formula, space group, functional, remark, result
orthorhombic Ti₃RhN, Cmcm, DFT-r2SCAN, -, bulk modulus K 201 GPa
CuPd2Te4, C2/m, DFT-r2SCAN, -, real part of the dielectric function at 633 nm -17; ε″(633 nm) 12
trigonal MnCoZn, P3m1, DFT-r2SCAN, -, magnetization M 1.72 μB/atom
K3Ho3PaS8, R-3m, r2SCAN+rVV10, -, "size of the spin moment μS per protactinium atom with spin-orbit interaction, neglecting 4f moments 0.87 μB"
Rb3Ce3GeS8, R-3m, r2SCAN+rVV10, -, electronic DOS at the Fermi energy 0.92 per eV per atom
CeYb(PO4)2, C2, r2SCAN+U, -, spin polarization P of the electric current 100 %
tetragonal Pt₉In₂Al, P4/mmm, DFT-r2SCAN, -, bare conduction-electron plasma energy Ep 4.42 eV; smallest principal Drude plasma energy ħω_p 3.84 eV; lowest-energy plasmon 22.97 eV; absorptance averaged over the solar spectrum in the opaque limit 39 %; VLT (10 nm film) 11 %; hyperbolic bandwidth 0.00 eV
orthorhombic Sr₂YCu₂FeO₇, Ima2, r2SCAN+U, -, single-crystal elastic constant C11 189 GPa; single-crystal elastic constant C12 75.6 GPa; single-crystal elastic constant C13 70.4 GPa; single-crystal elastic constant C22 236 GPa; single-crystal elastic constant C23 85.0 GPa; single-crystal elastic constant C33 260 GPa
monoclinic Ba₆La₂Fe₄O₁₅, Cc, DFT-r2SCAN, -, mean-field transition temperature TMF 326 K; paramagnetic Curie temperature θp -308 K
CuTi2(PO4)3, R-3c, DFT-r2SCAN, -, copper electric field gradient (Vzz) 3.47 ×10²¹ V/m²; asymmetry parameter η of the Cu EFG tensor 0.00; absolute value of eQV_zz/h at the copper nucleus 18.5 MHz; highest zero-field quadrupole resonance frequency of the Cu nuclei 9.24 MHz; titanium electric field gradient (Vzz) 0.102 ×10²¹ V/m²; asymmetry parameter η of the Ti EFG tensor 0.00
tetragonal Ta₂Ru₅B₂As, P4/mbm, DFT-r2SCAN, -, absolute value of eQV_zz/h at the boron nucleus 0.260 MHz; highest zero-field quadrupole resonance frequency of the B nuclei 0.133 MHz; arsenic electric field gradient (Vzz) 6.16 ×10²¹ V/m²; asymmetry parameter η of the As EFG tensor 0.00; absolute value of eQV_zz/h at the arsenic nucleus 46.3 MHz; highest zero-field quadrupole resonance frequency of the As nuclei 23.1 MHz
tetragonal BaRhZnIn₂, P4/mmm, DFT-r2SCAN, -, formation energy from the elements -0.47 eV atom⁻¹
cubic Sr₂TiRuO₆, Fm3̄m, DFT-r2SCAN, -, magnetization M 0.20 μB/atom
tetragonal La₂Pt₄AsP₃, P4̄m2, DFT-r2SCAN, -, absolute value of eQV_zz/h at the arsenic nucleus 53.2 MHz; highest zero-field quadrupole resonance frequency of the As nuclei 26.6 MHz
CsSb4O6I, P6/mmm, DFT-HSE06, -, calculated lowest direct bandgap 3.62 eV; calculated band gap with SOC 3.15 eV; calculated smallest same-k valence-to-conduction gap with SOC 3.49 eV
monoclinic Na₂HoErS₄, P2/m, DFT-HSE06, 4f levels left out, calculated band gap 3.23 eV
orthorhombic TlNCl, Immm, r2SCAN+rVV10, -, valence-band density-of-states effective mass 3.6 m₀; VB effective density of states at room temperature 1.7e+20 cm⁻³; energy offset between the first and second valence bands 0.00 eV
LaScMg4, F-43m, DFT-r2SCAN, -, small-sphere absorption in water over the 400–700 nm range 20 μm²/μm³; small-sphere absorption in water over the 700–1350 nm range 5.9 μm²/μm³
monoclinic K₂Cu₃As₄O₁₂, C2/m, r2SCAN shifted to the HSE06 gap, -, absorption threshold for vertical transitions at α = 1 μm⁻¹ 3.68 eV; calculated absorption edge offset above Eg 0.10 eV; absorption threshold for vertical transitions at α = 10 μm⁻¹ 3.94 eV; direct absorption coefficient at 589 nm 0.00 per μm; ideal PCE at 0.5 μm absorber thickness (direct transitions only) 0.5 %
tetragonal MnNi₃Al₄, P4/mmm, DFT-r2SCAN, -, electronic DOS at the Fermi energy 0.43 per eV per atom
KSbS2, C2/c, r2SCAN+rVV10, -, single-crystal elastic constant C11 36.6 GPa; single-crystal elastic constant C12 18.7 GPa; single-crystal elastic constant C13 16.5 GPa; single-crystal elastic constant C22 21.5 GPa; single-crystal elastic constant C23 7.0 GPa; single-crystal elastic constant C33 70.7 GPa
orthorhombic zirconium digermanide (ZrGe₂), Fddd, DFT-r2SCAN, -, interband ε2 at 3 eV 20; interband ε2 at 5 eV 12
Y2ScIn3Te6, C2/m, r2SCAN+rVV10, -, single-crystal elastic constant C11 63.8 GPa; single-crystal elastic constant C12 16.1 GPa; single-crystal elastic constant C13 22.5 GPa; single-crystal elastic constant C22 64.0 GPa; single-crystal elastic constant C23 22.4 GPa; single-crystal elastic constant C33 56.9 GPa
Cs3Pb4Cl12, Im-3, r2SCAN+rVV10, -, D(EF) with spin-orbit interaction 0.17 per eV per atom